First-principles data

With EAM (force field), we obtain for the (110) surface plane of W₂PtPd₃ (space group Pmm2) (4.5 Å film) a surface energy σ of 1.78 J/m2.

Calculations on Ca₃Ni₄In₄ (space group I-43m) with DFT (PBEsol) (remark: without LO-TO splitting) yield a highest phonon wavenumber at q = 0 (without LO–TO splitting) of 300 cm⁻¹.

Calculations on a neutral Lu-site vacancy (11-fold site) in Lu₄B₃C₄ (space group P2/m) (44-atom cell, from the pure elements) with DFT (PBEsol) yield a formation enthalpy of 6.42 eV.

Calculations on a neutral S-site vacancy (next to 1 Bi and 2 Sb) in a sheet of ordered BiSbS₁.₅Te₁.₅ (20-atom cell) with DFT (PBEsol) (remark: doubtful) yield an IP of 4.76 eV.

Calculations on Cd substituting for Cu in Mg3Y3PdCuGa (space group P-6) (25% Cd) with hybrid DFT (HSE06) yield a density of electronic states g(E) within roughly 0.4 eV on either side of the Fermi level of 0.566 states/eV per atom.

Calculations on a neutral Cl-on-Ge antisite defect in Y₂GeCl₂ (space group R-3m) (35-atom cell, from the pure elements) with HSE06+D3(BJ) (remark: doubtful: it includes the strain energy of another functional's geometry) yield a formation enthalpy of -1.05 eV.

Calculations on a neutral Se-site vacancy (site 7 of 9) in Ta₂Se₉ (space group P-1) (44-atom cell, Ta-rich) with rev-vdW-DF2 (remark: doubtful: it includes the strain energy of another functional's geometry) yield a formation enthalpy of 0.23 eV.

Calculations on Mn substituting for Ni in ScNi₄Ga (space group F-43m) (1 in 16) with DFT (r2SCAN) yield a length of lattice vector a of 6.732 angstrom, an average bond length at the dopant site (6 nearest neighbors) of 2.367 angstrom and a relative change in volume per atom of 1.339 %.